Simulation summary

[DFT (LDA)] rhombohedral Mg₂Cd₃Se₅ (R-3m): volume = 21.3 A^3/atom